- SiTe2(110) slab (I213): r2SCAN+rVV10 surface energy γ 0.26 J m⁻²
- KPdVO4 (C2/m), (001) surface: r2SCAN+rVV10 (remark: may be polar) surface energy γ 0.91 J m⁻²
- AgBiS2(001) slab (P4/mmm): r2SCAN+rVV10 (remark: perhaps lowered by a distortion) surface energy γ 0.38 J m⁻²
- Ca6HgSn2Te9(0001) slab (P-31m): DFT (r2SCAN) surface energy γ 0.20 J m⁻²